formula  case  method  remark  mean electron affinity χ of the two faces, referenced to the bulk conduction band minimum [eV]
freestanding nanosheet of polar Pmn2_1-phase HfO$_{2}$ with (110) faces and 5 cation layers  Miller indices referred to a 3.4 × 5.1 × 3.8 Å cell, under +3% biaxial strain, clean surfaces  r2SCAN+rVV10  not checked against measurements; the k-mesh can miss a band edge  3.17
unsupported 2-cation-layer ZrO$_{2}$ ($\bar{1}$11) slab cleaved from the monoclinic P21/c phase  adsorbate density 4 H$_{2}$O/44 Å² on each face  HSE06 on r2SCAN+rVV10 geometries  not checked against measurements; some molecules are loosely bound and turn easily; sensitive to the arrangement of H; the k-mesh can miss a band edge  1.01